Calculated properties

In substituting for Ru in amorphous Ru37Ta37N26, mean over sites
functional: RPBE on r2SCAN geometries
remark: not checked against measurements; a learned potential made the glass; only 1 site gave a value; sites were chosen for an easy hop of the host's atom
binding energy with an adjacent ruthenium vacancy, positive when binding is favorable: -0.30 eV

In substituting for Ru in amorphous Ru50Ti50, mean over sites
functional: PBEsol on r2SCAN geometries
remark: not checked against measurements; a learned potential made the glass; sites were chosen for an easy hop of the host's atom
binding energy with an adjacent ruthenium vacancy, positive when binding is favorable: 0.19 eV